Calculated properties

compound & system & functional & remark & result \\
\hline
OH-terminated a-Al$_{2}$O$_{3}$, reconstructed, then dosed with HCl at 0.9 nm⁻² & recoil ejection of Cl from the surface, outward normal impulse on the chlorine atom, bound to 1 surface aluminum atom and recessed 0.34 Å from the highest atom, 1.11 nm² simulation cell at 0 K & HSE06 on r²SCAN geometries & not checked against measurements; a learned potential made the glass & energy cost of removing a neutral chlorine atom with all atomic positions fixed 5.46 eV \\
initially clean Al(111) surface with F at a coverage of 14.5 × 10¹⁴ cm⁻² & recoil ejection of AlF from the surface, Al at z$_{top}$ − 1.46 Å (z$_{top}$ = highest atom), AlF kicked as one unit along the outward normal, bonded to the surface via 1 Al-Al and 4 Al-F, A = 0.83 nm², T = 0 K & r²SCAN+rVV10 on r²SCAN geometries & the same calculation in r2SCAN missed its lab check on differences between elements' cohesive energies & energy to remove a neutral AlF fragment to infinity without any relaxation 8.31 eV \\
initially bare amorphous HfO2, then modified (added HBr: 7.5 per nm²) & recoil ejection of Br from the surface, kick along the outward normal to the Br atom, which has no covalent bonds to the surface and lies 2.23 Å below the highest atom, 1.19 nm² cell at 0 K & r²SCAN & not checked against measurements; it's an ion on the surface but leaves neutral, so this includes moving an electron; a learned potential made the glass & energy cost of removing a neutral bromine atom with all atomic positions fixed 5.05 eV \\
initially clean Cu(110) surface with Br at a coverage of 5.6 × 10¹⁴ cm⁻² & recoil ejection of Br from the surface, Br recoil perpendicular to and away from the surface, outermost site, 2 Br–Cu surface bonds, cell area 0.72 nm², 0 K & PBEsol on r²SCAN geometries & the same calculation in r2SCAN missed its lab check on differences between elements' cohesive energies & energy cost of removing a neutral bromine atom with all atomic positions fixed 3.48 eV \\
Si(100)-(2×1):H surface (one H per dimer atom) after substitution of Br for H at 3.4 sites/nm² & recoil ejection of SiBr from the surface, SiBr recoiling as a unit along the outward normal, bound to the surface by 3 Si–Si bonds, its Si initially 2.07 Å below the uppermost atom, 1.18 nm² supercell at 0 K & RPBE on r²SCAN geometries & the same calculation in r2SCAN missed its lab check on differences between elements' cohesive energies & energy to remove a neutral SiBr fragment to infinity without any relaxation 5.64 eV \\